Calculated properties

The Ru_Ir defect in IrAlF6 (space group R-3, #148) (1 of 4 replaced) was studied in hybrid DFT (HSE06), where its substitution energy equals -1.44 eV.
Within rVV10, the Cd_Se defect (site 2 of 3) in HfSe3 (space group P21/m, #11) (1 of 24 replaced) is found to have a substitution energy of 0.06 eV.
Within DFT (r2SCAN), the Mg_Pd defect in B20 PdAl (1 of 16 replaced) (remark: doubtful) is found to have a substitution energy of 1.54 eV.
Within DFT-PBEsol, the Zn_In defect (10-fold site) in BaIr2In9 (space group P6/mmm, #191) (1 of 18 replaced) is found to have a substitution energy of 0.24 eV.
Within SOGGA11, the Mo_V defect (site 3 of 3) in HfV3Al2C2 (space group P3m1, #156) (1 of 12 replaced) is found to have a substitution energy of 0.41 eV.
The Ga_Ge defect (site 1 of 7) in Sn5Ge7 (space group P3m1, #156) (1 of 21 replaced) was studied in DFT (r2SCAN) (remark: doubtful), where its substitution energy equals -0.04 eV.
Hf substituting for Zr in L12 ZrRh3 (space group Pm-3m) (1 in 8) was studied in r2SCAN+D3(BJ)+SOC, where its substitution energy equals -0.17 eV.
Ag substituting for Al in AlB2 (space group P6/mmm) (1 in 24) was studied in r2SCAN+rVV10 (remark: doubtful), where its substitution energy equals 2.01 eV.
Within DFT (r2SCAN), the I_Cl defect in CsClF2 (space group R-3m, #166) (1 of 8 replaced) is found to have a substitution energy of -0.97 eV.
Within r2SCAN+D3(BJ)-ATM, Br substituting for I in RbSr2O6I (space group R-3) (1 in 4) (remark: doubtful: it includes the strain energy of another functional's geometry) is found to have a substitution energy of 4.81 eV.
Within PET-MAD-S 1.6 (machine-learned potential), Cd substituting for In in MgSc2In (space group Cmcm) (1 in 12) is found to have a substitution energy of 0.58 eV.
The Sn_Al defect in SrInAlGe2 (space group P3m1, #156) (1 of 9 replaced) was studied in hybrid DFT (HSE06), where its substitution energy equals 0.68 eV.